According to r2SCAN, the (11-20) surface of Zr3TiTa16N24 (P312) has a work function φ of 3.75 eV.